ωB97M-V//ωB97X-D3(BJ) predicts that the gas-phase dissociative electron attachment e⁻ + AsMe2(NEtMe) → AsMe(NEtMe) + CH3⁻ (remark: not checked against measurements) has a thermodynamic threshold energy at 0 K of 2.56 eV.

harmonic transition-state theory on rev-vdW-DF2 predicts that the reaction Al(CH3)2F* → Al(CH3)2* + F* on Al-terminated Ni2Al3(10-11) (remark: this method missed its lab check on barriers) has a log10 of the forward rate coefficient in s⁻¹ at 200 °C of 7.8, a log10 of the forward rate coefficient in s⁻¹ at 300 °C of 8.8, a log10 of the forward rate coefficient in s⁻¹ at 400 °C of 9.4, a common logarithm of the rate constant of the back reaction in s⁻¹ per site, at 300 °C and unit coverages of 10.4 and a log10 of the reactive sticking probability at 300 °C of 0.0.

DD-RSH-CAM gives Sn on In's site in InAl3As4 [P-43m] (an ordered alloy) (remark: this method missed its lab check) an upper limit of the stable charge-state range of 1 e.

TASK gives an O vacancy near the a-HfO2/monolayer-MoS2 interface (6.1 Å into the amorphous HfO2 from interface 2, at a site bonded to 3 Hf) (remark: one site in one model; not converged with the cell's size; a lower structure may be missing; the same calculation in HSE06 missed its lab check) a defect effective U parameter centered on charge state +1 of -0.70 eV.

DD-PBE0 on HSE06 geometries predicts that the Fe–Zr complex (Fe_{Ga}–Zr_{Ga}) in monoclinic gallia (charge +1, spin 5/2, on the Ga site with 6 O at a mean 2.00 Å and the Ga site with 6 O at a mean 2.00 Å, about C1 symmetry, nucleus: O with 3 Ga at 1.87 to 2.10 Å and 1 Fe at 2.05 Å, 2.05 Å from the atom with the most spin) has an isotropic ¹⁷O HFCC of -9.97 MHz, an A_dip(¹⁷O) (A∥ = A_iso + 2A_dip) of -2.93 MHz, a quadrupolar coupling constant χ of oxygen-17 of -2.57 MHz and a net spin within the atom's Voronoi cell of 0.087 electrons.

rev-vdW-DF2 predicts that Co(CO)3(NO) adsorbed on Si-terminated CoSi2(111) precovered with 5.4 N per nm² (1.12 nm² cell) (remark: this method missed its lab check on clean surfaces; the surface itself rearranges; the layer rearranges into a higher form than its reference, and a lower one may exist; the layer has a lower arrangement that the search missed; may include a further rebuilding of the surface; the layer is metastable) has a binding energy to the surface (negative if bound) of -1.64 eV.

HSE06-D3(BJ)//r²SCAN+rVV10 predicts that the etch reaction ZnCl2(s) + 2 H(Me2amd)(g) → Zn(Me2amd)2(g) + 2 HCl(g) (Me2amd = N,N'-dimethylacetamidinate) of ZnCl2 (bulk) [Pna21] (remark: only r2SCAN+rVV10 has a lab check's verdict) has an overall reaction energy per removed atom of 2.93 eV.

rev-vdW-DF2 gives an ordered monolayer of the alcohol C4H10O (R-OH → RO* + H*, R = butyl, H* on a surface anion) on adsorbate-free GaN(10-10) (3.04 molecules per nm², 1 per cell) (remark: this kind of calculation missed its lab check; such tilts were far too large) a tail tilt angle θ from the surface normal of 84 deg.